Simulation summary

[TASK] V_N near the SiO2/Si3N4 interface, 5.0 Å from interface 2 in a-Si3N4, coordinated by 3 Si (remark: one site in one model; the glass itself may hold the carrier; not converged with the cell's size; the same calculation in HSE06 missed its lab check): transition level above valence band of amorphous Si3N4 (-1/-2) = 3.85 eV, transition level above valence band of amorphous Si3N4 (-2/-3) = 4.28 eV